Simulation summary

We ran r2SCAN+D3(BJ) on Mo1 S3 Se1 W1 [P3m1] (+3.6% uniaxial strain along [0001]) and found that its lowest optical phonon at the zone centre (negative if imaginary) is 21.77 cm⁻¹.

When Ag2 Ru1 Sc3 [P4/mmm] (-1% uniaxial strain along [001]) is calculated with r2SCAN meta-GGA, the lowest optical phonon at the zone centre (negative if imaginary) is 76.74 cm⁻¹.

We ran MACE-MPA-0 (machine-learned potential) on Hg4 Mg1 S3 Te2 [R3m] and found that its lowest optical phonon at the zone centre (negative if imaginary) is 17.50 cm⁻¹.

When Ni1 Pd1 V4 [Cmmm] (+3% biaxial strain in the (001) plane, other dimensions held) is calculated with HSE06 hybrid DFT, the lowest optical phonon at the zone centre (negative if imaginary) is 65.55 cm⁻¹.

We ran HSE06 hybrid DFT on Al3 Pd2 Y1 [P6/mmm] (-1.5% biaxial strain in the (10-10) plane) and found that its lowest optical phonon at the zone centre (negative if imaginary) is 129.2 cm⁻¹.

When hexagonal Pd2Ge [P-62m] is calculated with SevenNet-l3i5 (machine-learned potential), the lowest optical phonon at the zone centre (negative if imaginary) is 37.20 cm⁻¹.

We ran GGA-PBEsol on Co1 P1 Rh1 [F-43m] and found that its lowest optical phonon at the zone centre (negative if imaginary) is 271.6 cm⁻¹.

We ran HSE06 hybrid DFT on Fe1 V2 [P-3m1] (at 5 GPa) and found that its lowest optical phonon at the zone centre (negative if imaginary) is 270.5 cm⁻¹.